Simulation summary

Calculations on aluminum-doped P6₃mc ZnO with 1.39% substitution on the zinc sublattice (5.9×10²⁰ dopant atoms/cm³) (periodic arrangement of neutral dopant atoms, cell size and shape as in the undoped r2SCAN bulk) with r2SCAN (remark: not checked against measurements) yield a mean stress-free linear lattice strain of -0.011 %, a lattice strain Δc/c₀ at zero stress of 0.036 %, an in-plane lattice strain (⊥ c) on relaxing the cell of -0.034 %, a solute lattice expansion coefficient (linear strain per solute number density) of -0.18 Å3 and a calculated bandgap variation arising from impurity-induced lattice strain alone of 0.000 eV. Calculations on SiGe (F-43m) with 6.25% of the Ge atoms replaced by Sn (1.5×10²¹ cm⁻³) (ordered alloy, periodically repeated neutral dopants, lattice constants fixed at the undoped r2SCAN values) with r2SCAN (remark: not checked against measurements) yield a mean stress-free linear lattice strain of 0.518 %, a solute lattice expansion coefficient (linear strain per solute number density) of 3.54 Å3 and a calculated bandgap variation arising from impurity-induced lattice strain alone of 0.024 eV. With r2SCAN, we obtain for 1.0×10²¹ cm⁻³ In-doped SiC (polytype 4H, P63mc, C-site dopant fraction 2.08%) (periodic array of neutral dopants, site beside 4 Si (hexagonal), at the undoped r2SCAN lattice, site symmetry 3m) (remark: not checked against measurements; another form is close in energy, and other methods may prefer it) a mean stress-free linear lattice strain of 0.765 %, a lattice strain Δc/c₀ at zero stress of 0.905 %, an in-plane lattice strain (⊥ c) on relaxing the cell of 0.695 %, a solute lattice expansion coefficient (linear strain per solute number density) of 7.59 Å3 and a calculated bandgap variation arising from impurity-induced lattice strain alone of -0.009 eV. With r2SCAN, we obtain for InGaZnO4 (R3m) with Si on 11.1% of the Zn sites (1.4×10²¹ cm⁻³) (crystal with Ga and Zn in separate layers, periodic array of neutral dopants, at the undoped r2SCAN lattice) (remark: not checked against measurements) a mean stress-free linear lattice strain of 0.226 %, a lattice strain Δc/c₀ at zero stress of 0.476 %, an in-plane lattice strain (⊥ c) on relaxing the cell of 0.101 %, a solute lattice expansion coefficient (linear strain per solute number density) of 1.66 Å3 and a calculated bandgap variation arising from impurity-induced lattice strain alone of -0.033 eV. With r2SCAN, we obtain for SiGe (F-43m) with Ga on 3.7% of the Ge sites (8.7×10²⁰ cm⁻³) (ordered alloy, periodic array of neutral dopants, at the undoped r2SCAN lattice) (remark: not checked against measurements) a mean stress-free linear lattice strain of 0.017 %, a solute lattice expansion coefficient (linear strain per solute number density) of 0.20 Å3 and a calculated bandgap variation arising from impurity-induced lattice strain alone of 0.001 eV. With r2SCAN, we obtain for InGaZnO4 (R3m) with Ge on 6.25% of the In sites (7.7×10²⁰ cm⁻³) (crystal with Ga and Zn in separate layers, periodic array of neutral dopants, at the undoped r2SCAN lattice) (remark: not checked against measurements) a mean stress-free linear lattice strain of -0.122 %, a lattice strain Δc/c₀ at zero stress of 0.139 %, an in-plane lattice strain (⊥ c) on relaxing the cell of -0.253 %, a solute lattice expansion coefficient (linear strain per solute number density) of -1.59 Å3 and a calculated bandgap variation arising from impurity-induced lattice strain alone of 0.008 eV. With r2SCAN, we obtain for InGaZnO4:Ta (R3m, 11.1% substitution on the Ga site, [Ta] = 1.4×10²¹ cm⁻³) (Ga and Zn occupying separate layers, ordered neutral dopants, lattice vectors from the r2SCAN-relaxed undoped crystal) (remark: not checked against measurements) a mean stress-free linear lattice strain of 0.773 %, a lattice strain Δc/c₀ at zero stress of 0.509 %, an in-plane lattice strain (⊥ c) on relaxing the cell of 0.905 %, a solute lattice expansion coefficient (linear strain per solute number density) of 5.67 Å3 and a calculated bandgap variation arising from impurity-induced lattice strain alone of -0.083 eV. With r2SCAN, we obtain for 3C-SiC (F-43m) with Ge on 6.25% of the Si sites (3.0×10²¹ cm⁻³) (periodic array of neutral dopants, at the undoped r2SCAN lattice) (remark: not checked against measurements) a mean stress-free linear lattice strain of 0.311 %, a solute lattice expansion coefficient (linear strain per solute number density) of 1.03 Å3 and a calculated bandgap variation arising from impurity-induced lattice strain alone of 0.006 eV. Calculations on SiGe (space group F-43m) doped with 7.3×10²⁰ cm⁻³ In occupying 3.12% of the Ge sublattice (ordered alloy, periodically repeated neutral dopants, lattice constants fixed at the undoped r2SCAN values) with r2SCAN (remark: not checked against measurements) yield a mean stress-free linear lattice strain of 0.262 %, a solute lattice expansion coefficient (linear strain per solute number density) of 3.58 Å3 and a calculated bandgap variation arising from impurity-induced lattice strain alone of 0.012 eV. With r2SCAN, we obtain for Si-doped β-Ga2O3 (C2/m, 1.67% of Ga sites substituted, 6.3×10²⁰ cm⁻³) (periodic array of neutral dopants, site beside 4 O, at the undoped r2SCAN lattice) (remark: not checked against measurements) a mean stress-free linear lattice strain of 0.042 %, a lattice strain along a if the cell were freed of 0.185 %, a lattice strain along b if the cell were freed of -0.030 %, a lattice strain normal to a and b if the cell were freed of -0.028 %, a solute lattice expansion coefficient (linear strain per solute number density) of 0.66 Å3 and a calculated bandgap variation arising from impurity-induced lattice strain alone of -0.010 eV. Calculations on heavily antimony-doped 3C-SiC (F-43m) with 1.56% silicon-site substitution (7.6×10²⁰ cm⁻³) (periodic arrangement of neutral dopant atoms, cell size and shape as in the undoped r2SCAN bulk) with r2SCAN (remark: not checked against measurements) yield a mean stress-free linear lattice strain of 0.219 %, a solute lattice expansion coefficient (linear strain per solute number density) of 2.90 Å3 and a calculated bandgap variation arising from impurity-induced lattice strain alone of 0.004 eV. Calculations on Br-doped 2H-MoSe2 (P63/mmc, 6.25% of Se sites substituted, 2.0×10²¹ cm⁻³) (periodically doped layered bulk, dopants neutral, r2SCAN+rVV10 cell kept as before doping) with r²SCAN+rVV10 (remark: not checked against measurements; rough, as the carriers share unlike valleys) yield a mean stress-free linear lattice strain of 0.068 %, a lattice strain Δc/c₀ at zero stress of -0.035 %, an in-plane lattice strain (⊥ c) on relaxing the cell of 0.120 %, a solute lattice expansion coefficient (linear strain per solute number density) of 0.34 Å3 and a calculated bandgap variation arising from impurity-induced lattice strain alone of -0.004 eV. Calculations on 2H-MoSe2 (P63/mmc) with Ta on 12.5% of the Mo sites (2.0×10²¹ cm⁻³) (bulk layered crystal, periodic array of neutral dopants, at the undoped r2SCAN+rVV10 lattice) with r²SCAN+rVV10 (remark: not checked against measurements; rough, as the carriers share unlike valleys) yield a mean stress-free linear lattice strain of 0.135 %, a lattice strain Δc/c₀ at zero stress of -1.043 %, an in-plane lattice strain (⊥ c) on relaxing the cell of 0.724 %, a solute lattice expansion coefficient (linear strain per solute number density) of 0.67 Å3 and a calculated bandgap variation arising from impurity-induced lattice strain alone of -0.064 eV. Calculations on Ge (Fd-3m) doped with 1.85 at.% substitutional B (8.1×10²⁰ cm⁻³) (periodic arrangement of neutral dopant atoms, cell size and shape as in the undoped r2SCAN bulk) with r2SCAN yield a mean stress-free linear lattice strain of -0.576 % and a solute lattice expansion coefficient (linear strain per solute number density) of -7.12 Å3. Calculations on 2H-stacked MoS2 (P63/mmc) in which arsenic substitutes for 1% of the sulfur atoms (impurity density 3.7×10²⁰ cm⁻³) (periodically doped layered bulk, dopants neutral, r2SCAN+rVV10 cell kept as before doping) with r²SCAN+rVV10 (remark: not checked against measurements) yield a mean stress-free linear lattice strain of -0.055 %, a lattice strain Δc/c₀ at zero stress of -0.405 %, an in-plane lattice strain (⊥ c) on relaxing the cell of 0.120 %, a solute lattice expansion coefficient (linear strain per solute number density) of -1.50 Å3 and a calculated bandgap variation arising from impurity-induced lattice strain alone of -0.024 eV. Calculations on 2H-stacked WS2 (P63/mmc) in which bromine substitutes for 2.08% of the sulfur atoms (impurity density 7.7×10²⁰ cm⁻³) (periodically doped layered bulk, dopants neutral, r2SCAN+rVV10 cell kept as before doping) with r²SCAN+rVV10 (remark: not checked against measurements) yield a mean stress-free linear lattice strain of 0.086 %, a lattice strain Δc/c₀ at zero stress of 0.211 %, an in-plane lattice strain (⊥ c) on relaxing the cell of 0.024 %, a solute lattice expansion coefficient (linear strain per solute number density) of 1.13 Å3 and a calculated bandgap variation arising from impurity-induced lattice strain alone of 0.011 eV. Calculations on InGaZnO4:Al (R3m, 25% substitution on the Ga site, [Al] = 3.1×10²¹ cm⁻³) (Ga and Zn occupying separate layers, ordered neutral dopants, lattice vectors from the r2SCAN-relaxed undoped crystal) with r2SCAN (remark: not checked against measurements) yield a mean stress-free linear lattice strain of -0.368 %, a lattice strain Δc/c₀ at zero stress of -0.170 %, an in-plane lattice strain (⊥ c) on relaxing the cell of -0.467 %, a solute lattice expansion coefficient (linear strain per solute number density) of -1.20 Å3 and a calculated bandgap variation arising from impurity-induced lattice strain alone of 0.038 eV. Calculations on 2H-stacked MoS2 (P63/mmc) in which niobium substitutes for 2% of the molybdenum atoms (impurity density 3.7×10²⁰ cm⁻³) (periodically doped layered bulk, dopants neutral, r2SCAN+rVV10 cell kept as before doping) with r²SCAN+rVV10 (remark: not checked against measurements) yield a mean stress-free linear lattice strain of -0.042 %, a lattice strain Δc/c₀ at zero stress of -0.459 %, an in-plane lattice strain (⊥ c) on relaxing the cell of 0.166 %, a solute lattice expansion coefficient (linear strain per solute number density) of -1.14 Å3 and a calculated bandgap variation arising from impurity-induced lattice strain alone of -0.028 eV. Calculations on ZnO (P63mc) at a doping level of 1.2×10²¹ cm⁻³ (2.78% substitution of Zn by Sc) (periodic arrangement of neutral dopant atoms, cell size and shape as in the undoped r2SCAN bulk) with r2SCAN (remark: not checked against measurements) yield a mean stress-free linear lattice strain of 0.303 %, a lattice strain Δc/c₀ at zero stress of 0.236 %, an in-plane lattice strain (⊥ c) on relaxing the cell of 0.336 %, a solute lattice expansion coefficient (linear strain per solute number density) of 2.57 Å3 and a calculated bandgap variation arising from impurity-induced lattice strain alone of -0.012 eV. Calculations on InP (space group F-43m) doped with 7.3×10²⁰ cm⁻³ C occupying 3.7% of the P sublattice (ordered neutral dopants, lattice constants fixed at pristine r2SCAN+rVV10 values) with r2SCAN (remark: not checked against measurements) yield a mean stress-free linear lattice strain of -0.516 %, a solute lattice expansion coefficient (linear strain per solute number density) of -7.10 Å3 and a calculated bandgap variation arising from impurity-induced lattice strain alone of 0.090 eV. Calculations on Si (Fd-3m) substitutionally doped with 1.5×10²¹ cm⁻³ Sn (3.12 at.%) (periodic arrangement of neutral dopant atoms, cell size and shape as in the undoped r2SCAN bulk) with r2SCAN yield a mean stress-free linear lattice strain of 0.621 % and a solute lattice expansion coefficient (linear strain per solute number density) of 4.01 Å3. With r2SCAN, we obtain for Ti-doped β-Ga2O3 (C2/m, 2.5% of Ga sites substituted, 9.5×10²⁰ cm⁻³) (periodic array of neutral dopants, site beside 6 O, at the undoped r2SCAN lattice) (remark: not checked against measurements) a mean stress-free linear lattice strain of 0.124 %, a lattice strain along a if the cell were freed of 0.066 %, a lattice strain along b if the cell were freed of 0.204 %, a lattice strain normal to a and b if the cell were freed of 0.102 %, a solute lattice expansion coefficient (linear strain per solute number density) of 1.30 Å3 and a calculated bandgap variation arising from impurity-induced lattice strain alone of -0.029 eV. Calculations on Nb-doped 2H-MoTe2 (P63/mmc, 12.5% of Mo sites substituted, 1.6×10²¹ cm⁻³) (periodically doped layered bulk, dopants neutral, r2SCAN+rVV10 cell kept as before doping) with r²SCAN+rVV10 (remark: not checked against measurements; rough, as the carriers share unlike valleys) yield a mean stress-free linear lattice strain of 0.092 %, a lattice strain Δc/c₀ at zero stress of -1.048 %, an in-plane lattice strain (⊥ c) on relaxing the cell of 0.662 %, a solute lattice expansion coefficient (linear strain per solute number density) of 0.57 Å3 and a calculated bandgap variation arising from impurity-induced lattice strain alone of -0.072 eV. With r2SCAN, we obtain for InGaZnO4 (R3m) with Sb on 11.1% of the Zn sites (1.4×10²¹ cm⁻³) (crystal with Ga and Zn in separate layers, periodic array of neutral dopants, at the undoped r2SCAN lattice) (remark: not checked against measurements) a mean stress-free linear lattice strain of 0.624 %, a lattice strain Δc/c₀ at zero stress of 1.057 %, an in-plane lattice strain (⊥ c) on relaxing the cell of 0.408 %, a solute lattice expansion coefficient (linear strain per solute number density) of 4.58 Å3 and a calculated bandgap variation arising from impurity-induced lattice strain alone of -0.083 eV.